We ran r2SCAN+rVV10 with independent particles and r2SCAN+rVV10's gap, where absorption reaches 1 per μm on LuCdCCl (space group P-3m1) (gap: own, wavelength: 589, thickness: 500) and found that its optical absorption edge taken at α = 1 μm⁻¹ is 1.80 eV. We ran r2SCAN on KOCN (space group Ima2) and found that its formation energy from the elements is -1.08 eV/atom. When Ti₂W₄Tc (space group I4/mmm, tetragonal) (pair: Ti W) is calculated with a learned potential, the MLIP-predicted minimum pair-swap energy ΔE_swap is -0.14 eV and the E(lowest other small-cell ordering) − E(this ordering) by MLIP is -7 meV atom⁻¹. When HfRe₂ (space group P6₃/mmc, hexagonal) is calculated with r2SCAN, the net magnetization is 0.00 μ_B/atom. When SrMg₂As₂ (space group P-3m1, trigonal) (temperature: 300, grain: 50) is calculated with r2SCAN+rVV10, the Γ_4ph/Γ_total of heat-carrying phonons at 300 K (r2SCAN, BTE) is 7 %, the r2SCAN BTE mean free path Λ50 at 50% thermal conductivity accumulation at 300 K is 39.8 nm and the κL/κL,bulk for 50 nm grains at 300 K (r2SCAN+vdW) is 52 %. We ran r2SCAN+rVV10 on Ge₂TeI₂ (space group R-3m, rhombohedral) and found that its formation energy from the elements is -0.18 eV/atom. We ran strained cells' levels (r2SCAN, without spin-orbit coupling) on NaScS2 (space group P63/mmc) (temperature: 300, bands: hse06, carriers: holes, doping: 19) and found that its DP constant for holes is 2.8 eV. We ran PBEsol, at 300 K with vibrations on filled skutterudite SrRu₄As₁₂ and found that its V(300 K) from PBEsol including phonons is 18.25 Å³ per atom. We ran r2SCAN, for one domain at 0 K on Zn₂ScSbO₆ (space group R3, rhombohedral) and found that its abs(d33) is 1.4 pC/N. When chalcopyrite BeSiAs₂ (space group I-42d, tetragonal) is calculated with r2SCAN, the calculated density is 4.10 g/cm³, the formation energy with respect to competing phases is -118 meV atom⁻¹ and the cohesive energy per atom is 3.85 eV/atom. When yttrium selenide fluoride (space group P6₃/mmc, hexagonal) is calculated with r2SCAN, the net magnetization is 0.00 μ_B/atom. We ran PBE on Hf4RuPd (space group P4/mmm) and found that its net magnetization is 0.00 μ_B/atom. When monoclinic lanthanum orthotantalate (temperature: 300) is calculated with Boltzmann equation in r2SCAN, the mean phonon thermal conductivity at 300 K calculated with the r2SCAN functional is 2.84 W/(m·K), the r2SCAN BTE phonon thermal conductivity κph in the direction of poorest heat conduction at 300 K is 1.83 W/(m·K), the ratio of κL in the most conductive direction to that in the least conductive at 300 K (Boltzmann transport, r²SCAN) is 2.22, the average frequency-normalised phonon broadening at 300 K at the r2SCAN level is 2.8 % and the wave-like tunneling fraction of the lattice thermal conductivity at 300 K from the Boltzmann transport equation with r2SCAN is 19 %. We ran PBEsol on L21 Cu₂TiAl and found that its temperature coefficient of resistivity (TCR) due to electron-phonon scattering at 300 K is 0.36 % per K. When ZrV2O6F2 (space group P-3m1) is calculated with r2SCAN, the electronic dielectric constant is 3.45, the minimum optical phonon frequency at q = 0 is 32 cm⁻¹, the maximum phonon frequency ω_max at Γ (with NAC) is 1031 cm⁻¹, the largest principal Born effective charge of Zr is 8.18 e and the largest principal refractive index is 1.95. We ran PBEsol, from the optical spectrum on CaMg3In4 (space group P4/mmm) (wavelength: 633, thickness: 10) and found that its free-carrier plasma energy is 6.83 eV.